Computed values

In2Ga2BAs5 (I-4m2), (100) surface, 4.0 Å film by r²SCAN -> CBM depth below vacuum 4.11 eV
antifluorite magnesium germanide, (110) facet, 6.7 Å thick film by HISS -> CBM depth below vacuum 3.96 eV
F2OPt, ultrathin sheet by HSE06 -> CBM depth below vacuum 7.88 eV
Pt3S2Se2Te2, ultrathin sheet by LDA -> CBM depth below vacuum 4.63 eV
K2BeO2 (P21/c), (010) surface, 5.7 Å film by PBEsol (remark: doubtful) -> CBM depth below vacuum 0.79 eV
Ag2Se4W, ultrathin sheet by PBEsol -> CBM depth below vacuum 3.91 eV
AsP, ultrathin sheet by LDA -> CBM depth below vacuum 4.25 eV
silver gallium telluride (AgGaTe2) (P21/c, No. 14), (010) facet, 8.2 Å thick film by LDA -> CBM depth below vacuum 4.17 eV
ordered SnS0.2Se0.8 (C2/m, No. 12), (110) facet, 7.9 Å thick film by r²SCAN -> CBM depth below vacuum 3.78 eV
Cs2ThI6 (Fm-3m), (111) surface, 20.6 Å film by r²SCAN -> CBM depth below vacuum 2.62 eV
InS6Sb3 (Cmc21, No. 36), ultrathin sheet, 1-layer slab by HSE06+D3 -> CBM depth below vacuum 4.11 eV
CGeSi2 (Fmm2, No. 42), (100) facet, 12.2 Å thick film by BEEF-vdW -> CBM depth below vacuum 4.22 eV
Hg2ZnTe3 (P3m1), (11-20) surface, 6.7 Å film by LDA -> CBM depth below vacuum 4.32 eV
BaP2SrZn (Cmc21, No. 36), (100) facet, 6.4 Å thick film by PBEsol -> CBM depth below vacuum 2.55 eV
Hf3PtS8, ultrathin sheet by LDA -> CBM depth below vacuum 5.23 eV
Na2CrF4 (P21/c), (010) surface, 4.7 Å film by r2SCAN+rVV10 -> CBM depth below vacuum 1.31 eV
MgCdS2 (P-4m2), (100) surface, 6.1 Å film by HLE17 -> CBM depth below vacuum 4.21 eV
ilmenite-type ZnSnO3 (R-3), (11-20) surface, 8.0 Å film by r²SCAN -> CBM depth below vacuum 5.30 eV
α-cristobalite germanium dioxide (P41212, No. 92), (100) facet, 12.5 Å thick film by TM -> CBM depth below vacuum 4.64 eV
CsSnFBr2 (P21/m), (010) surface, 13.1 Å film by r²SCAN (remark: doubtful: the cells may differ in a second way, such as a distortion that only some of them made, so their differences needn't come from the stated change) -> CBM depth below vacuum 2.21 eV
silver aluminate (AgAlO2) (I-42d, No. 122), (110) facet, 5.2 Å thick film by BLYP -> CBM depth below vacuum 4.05 eV
GePdS3, ultrathin sheet by LDA (remark: doubtful: this method may have relaxed the cell to another structure than the given one) -> CBM depth below vacuum 4.81 eV
dicalcium manganate (Ca2MnO4) (Pbam, No. 55), (010) facet, 4.6 Å thick film by PBEsol -> CBM depth below vacuum 2.79 eV
Cs2PtHgBr6 (I4/mmm), (100) surface, 7.8 Å film by HSE12 -> CBM depth below vacuum 3.66 eV